[HSE] BaScZn4 (Pmmm, orthorhombic): E_f = -0.2 eV per atom
[r²SCAN] TbMn2B2 (I4/mmm, tetragonal) (remark: not the ground state; doubtful): E_f = -0.3 eV per atom
[r²SCAN+D3(BJ)] Y4Ge2Br3Cl (Cm, monoclinic): E_f = -1.9 eV per atom
[HSE] ScZrIr2 (P4/mmm, tetragonal): E_f = -1.1 eV per atom
[HSE] La4SeO (Cm) (remark: doubtful: it includes the strain energy of another functional's geometry): E_f = -1.5 eV per atom
[r²SCAN] CdHg2Zn2S5 (R3m): E_f = -0.6 eV per atom
[HSE] La2AsTe (P4/mmm, tetragonal) (remark: doubtful: it includes the strain energy of another functional's geometry): E_f = -1.8 eV per atom
[r²SCAN+D3(BJ)-ATM] KNaZrCl6 (I-4, tetragonal): E_f = -2.2 eV per atom
[GGA-PBEsol] Ag2HgSiSSe3 (Cm): E_f = -0.3 eV per atom
[r²SCAN] Nb3Al5 (Cmmm, orthorhombic): E_f = -0.4 eV per atom
[MACE-MPA-0 (machine-learned potential)] Hf2CoCuGe2 (P3m1, trigonal): E_f = -0.6 eV per atom
[r²SCAN] CaCdZn2Te4 (P-4m2, tetragonal): E_f = -0.8 eV per atom
[r²SCAN] SrMoF6 (R-3, rhombohedral) (remark: doubtful: the run may have ended in a false, metastable or unconverged electronic or spin state): E_f = -3.3 eV per atom
[rev-vdW-DF2] Sn2CAs4 (Aea2, orthorhombic) (remark: doubtful: it includes the strain energy of another functional's geometry): E_f = 0.5 eV per atom
[WC] LuIn3O4F4 (P1, triclinic) (remark: doubtful: it includes the strain energy of another functional's geometry): E_f = -2.5 eV per atom
[RPA@r²SCAN] Cr3C (Immm, orthorhombic): E_f = 0.0 eV per atom
[r²SCAN] TeSO4 (Ima2): E_f = -1.1 eV per atom
[r²SCAN+rVV10] Hf3VCN2 (I4mm): E_f = -1.2 eV per atom
[PET-OMAD-S (machine-learned potential)] SnGeSi4 (P3m1, trigonal): E_f = 0.1 eV per atom
[SCAN] La2AgCuSi2 (P-6m2, hexagonal): E_f = -0.6 eV per atom
[r²SCAN] TeAsBr (P3m1, trigonal) (remark: doubtful: it includes the strain energy of another functional's geometry): E_f = -0.3 eV per atom
[MACE-MPA-0 (machine-learned potential)] In2Ga3N3Sb2 (R3m): E_f = 0.0 eV per atom
[GGA-PBEsol] HfPtGa (P63/mmc, hexagonal): E_f = -0.9 eV per atom
[GGA-PBEsol] BeCd2Zn2Te5 (Imm2, orthorhombic): E_f = -0.4 eV per atom
[MS2] RuRh2 (Immm) (remark: doubtful: it includes the strain energy of another functional's geometry): E_f = 0.0 eV per atom
[r²SCAN] Nb2SO3 (Pm, monoclinic) (remark: doubtful: it includes the strain energy of another functional's geometry): E_f = -2.1 eV per atom
[TM] Ca2Ir3As (R-3m): E_f = -0.5 eV per atom
[RPA@r²SCAN] CaSnO2S (P4mm, tetragonal): E_f = -2.1 eV per atom
[HSE] SrNi2Si (R-3m, rhombohedral): E_f = -0.5 eV per atom
[LDA] KMg4Sb3 (P4/mmm, tetragonal): E_f = -0.5 eV per atom
[PET-MAD-S 1.6 (machine-learned potential)] BaZnSi2N4 (I-4): E_f = -0.9 eV per atom
[MS-B86bl] ZrGa2Al (P4/mmm): E_f = -0.5 eV per atom